r2SCAN+rVV10 predicts that BrCl6 (P622) has a mass density of 2.03 g/cm^3, a signed distance to the hull of all other phases (positive above) of 76 meV/atom and a cohesive energy (E_coh) of 1.45 eV per atom.
r2SCAN+rVV10 predicts that tetragonal Na2HgO2 (I4/mmm) has a mass density of 6.19 g/cm^3, a signed distance to the hull of all other phases (positive above) of -146 meV/atom and a cohesive energy (E_coh) of 2.97 eV per atom.
DFT (r2SCAN) predicts that monoclinic CaGa2SiO6 (P21/c) has a mass density of 4.51 g/cm^3, a signed distance to the hull of all other phases (positive above) of 25 meV/atom and a cohesive energy (E_coh) of 5.62 eV per atom.
r2SCAN+rVV10 gives orthorhombic LaZnAl (Imma) a mass density of 6.02 g/cm^3, a signed distance to the hull of all other phases (positive above) of 15 meV/atom, a cohesive energy (E_coh) of 3.68 eV per atom and a DOS at the Fermi level of 0.54 per eV per atom.
r2SCAN+rVV10 predicts that TiB2O5 (C2) has a mass density of 3.12 g/cm^3 and a cohesive energy (E_coh) of 6.70 eV per atom.
r2SCAN+rVV10 predicts that KAcS2 (P63/mmc) has a mass density of 4.44 g/cm^3, a signed distance to the hull of all other phases (positive above) of 14 meV/atom and a cohesive energy (E_coh) of 4.91 eV per atom.
DFT (r2SCAN) predicts that L21 Rh2MnSn has a mass density of 10.31 g/cm^3, a cohesive energy (E_coh) of 4.94 eV per atom and a DOS at the Fermi level of 0.29 per eV per atom.
DFT (LDA) gives ReRhPt (Pnma) a mass density of 19.25 g/cm^3 and a DOS at the Fermi level of 0.61 per eV per atom.
r2SCAN+rVV10 predicts that rhombohedral NaInBr2 (R-3m) has a mass density of 4.09 g/cm^3, a signed distance to the hull of all other phases (positive above) of 51 meV/atom and a cohesive energy (E_coh) of 2.91 eV per atom.
DFT-PBEsol gives monoclinic caesium phosphate (Cs3PO4) (Cm) a mass density of 4.69 g/cm^3.
r2SCAN+rVV10 predicts that tetragonal Ra2MgCl6 (I4/m) has a mass density of 4.83 g/cm^3 and a cohesive energy (E_coh) of 4.17 eV per atom.
r2SCAN+rVV10 gives RbTlBr2 (Fm-3m) a mass density of 5.80 g/cm^3, a signed distance to the hull of all other phases (positive above) of 4 meV/atom and a cohesive energy (E_coh) of 3.00 eV per atom.
DFT (r2SCAN) predicts that orthorhombic PaRuB2 (Pnma) has a mass density of 11.62 g/cm^3, a signed distance to the hull of all other phases (positive above) of 61 meV/atom, a cohesive energy (E_coh) of 6.86 eV per atom and a DOS at the Fermi level of 0.76 per eV per atom.
DFT (r2SCAN) gives cubic HfOs3B (Pm-3m) a mass density of 18.09 g/cm^3, a cohesive energy (E_coh) of 7.74 eV per atom and a DOS at the Fermi level of 0.391 per eV per atom.
In the lab, CaSnO3 (Pnma) shows a density of 5.572 g/cm³ (perovskite type, X-ray cell volume). DFT (r2SCAN) gives CaSnO3 (Pnma) a mass density of 5.55 g/cm^3, a signed distance to the hull of all other phases (positive above) of -24 meV/atom and a cohesive energy (E_coh) of 5.27 eV per atom.
r2SCAN+rVV10 predicts that rhombohedral GaSiTe (R-3m) has a mass density of 4.69 g/cm^3, a signed distance to the hull of all other phases (positive above) of 25 meV/atom and a cohesive energy (E_coh) of 3.70 eV per atom.
r2SCAN+rVV10 gives BiTe2 (P4/nmm) a mass density of 8.23 g/cm^3, a signed distance to the hull of all other phases (positive above) of 147 meV/atom, a cohesive energy (E_coh) of 2.59 eV per atom and a DOS at the Fermi level of 0.55 per eV per atom.
DFT (r2SCAN) gives tetragonal Sr6MgCd (P4/mmm) a mass density of 3.02 g/cm^3, a signed distance to the hull of all other phases (positive above) of 20 meV/atom, a cohesive energy (E_coh) of 1.79 eV per atom and a DOS at the Fermi level of 0.96 per eV per atom.
DFT-PBEsol predicts that MgCdGa (F-43m) has a mass density of 5.29 g/cm^3 and a DOS at the Fermi level of 0.35 per eV per atom.
DFT (r2SCAN) gives orthorhombic V2Mn3Si2 (Immm) a mass density of 5.62 g/cm^3, a signed distance to the hull of all other phases (positive above) of 233 meV/atom, a cohesive energy (E_coh) of 4.26 eV per atom and a DOS at the Fermi level of 0.51 per eV per atom.
DFT (r2SCAN) predicts that TiVN2 (P63/mmc) has a mass density of 5.77 g/cm^3, a cohesive energy (E_coh) of 6.26 eV per atom and a DOS at the Fermi level of 0.652 per eV per atom.
DFT (r2SCAN) gives orthorhombic YTcB2 (Pnma) a mass density of 6.85 g/cm^3, a signed distance to the hull of all other phases (positive above) of -31 meV/atom, a cohesive energy (E_coh) of 6.30 eV per atom and a DOS at the Fermi level of 0.11 per eV per atom.
r2SCAN+rVV10 gives Mg5GeSb2 (R-3m) a mass density of 3.76 g/cm^3, a signed distance to the hull of all other phases (positive above) of 4 meV/atom and a cohesive energy (E_coh) of 2.78 eV per atom.
r2SCAN+rVV10 predicts that monoclinic ZrTi2S6 (C2/m) has a mass density of 3.41 g/cm^3, a signed distance to the hull of all other phases (positive above) of 14 meV/atom and a cohesive energy (E_coh) of 5.40 eV per atom.